Computed values

ordered Zr0.2Ti0.8N (space group Immm) by MACE-MPA-0 (machine-learned potential) → frequency of the lowest Γ-point optical mode (negative values denote imaginary frequencies) 135.2 1/cm
InAlO3 (space group C2/m), neutral Al-on-In antisite, 30-atom cell by DFT-PBEsol → calculated largest spacing between adjacent energy levels near the Fermi level 2.412 eV, calculated energy gap between occupied and unoccupied states 2.412 eV
HfAuGa(11-20) surface (space group P-6m2), d_slab = 6.7 Å by DFT-PBE → DOS near EF (about ±0.4 eV) 0.773 states/eV per atom
In3NAsSb (space group P3m1) by DFT-PBE → atomic volume 26.8 Å³ per atom
GeBiSbTe4 (space group R3m) by DFT (LDA) → stiffness matrix element C44 39.09 GPa
thortveitite-type Mg2As2O7(110) surface, d_slab = 15.3 Å by DFT-PBEsol → surface energy σ 0.57 J/m²
ordered Sn0.5Ge0.5SSe, gallium substituting for germanium in a sheet, 16.7% Ga-doped by DFT-r2SCAN → thickness excluding van der Waals radii 3.070 Å, average distance from the impurity site to the 6 nearest atoms 2.564 Å, relative variation of the area per atom -0.869 %
ordered LuAl0.25Ga0.75O3 (space group R3) by PBE+D3(BJ) → CBM effective mass 0.34 m_0
HfSnSiGeO8 (space group I-4m2) by MS2 (remark: doubtful: it includes the strain energy of another functional's geometry) → energy relative to the composition-weighted average of HfSnSi2O8 and HfSnGe2O8 in their I-4m2 forms 1.629 meV atom⁻¹
ordered SnS0.25Se1.75, neutral sulfur on the selenium site (site 4 of 7) in a sheet, 36-atom supercell by DFT-PBE → thickness excluding van der Waals radii 3.289 Å, average outward displacement of the defect's nearest neighbors -0.008 Å, maximum displacement of a host atom from its unrelaxed position 0.033 Å
ordered Mg0.5Cd0.5Se(11-20) surface (space group R-3m), d_slab = 7.9 Å by DFT-PBEsol → ionization energy 5.07 eV
ThFe2CSi (space group Cmcm), neutral thorium on the iron site, 30-atom supercell by DFT-PBEsol → average outward displacement of the defect's nearest neighbors 0.237 Å, maximum displacement of a host atom from its unrelaxed position 0.578 Å